gas-phase dissociation Ge(OEt) → Ge + OEt by B2GP-PLYP-D3(BJ)//ωB97X-D3(BJ) (remark: not checked against measurements; an atom's spin-orbit lowering may be too small; a structure keeps a stray imaginary mode) → bond dissociation energy at 0 K 3.75 eV